{"formula": "Ca3Ti2O7(100)/AlGaAs2(001) [zincblende (100)] interface", "xc": "r²SCAN+rVV10", "W_sep [J m⁻²]": 1.56, "interface dipole [eV]": -2.94}